## O-deficient, Sc-doped monoclinic ZrO$_2$ (P21/c), 12.5% of cation sites holding Sc and 3.12% of O sites empty for charge neutrality, film constrained in plane to the (001) net of the polar phase, biaxially strained by -2%, own lowest-energy orientation, alloy modeled by one Zr$_{28}$Sc$_4$O$_{62}$ SQS
PBEsol results
remark: not checked against measurements
shortest edge of the pseudocubic cell: 4.952 Å
middle edge of the pseudocubic cell: 5.114 Å
longest edge of the pseudocubic cell: 5.381 Å